Calculated properties

[DFT-PBEsol] CrFe2 [P-3m1]: electronic DOS in a window of about ±0.2 eV centered on the Fermi energy = 1.001 states/eV per atom, mean carrier speed at the Fermi energy = 3.367 10⁵ m/s, spin polarisation of the electronic states near the Fermi level = 15.86 %, highest spin magnetic moment among all atomic sites = 1.963 μB
[DFT (LDA)] gallium antimonide (GaSb), (110) surface, slab thickness = 8.8 Å (remark: doubtful: it includes the strain energy of another functional's geometry): surface energy σ = 0.6 J/m2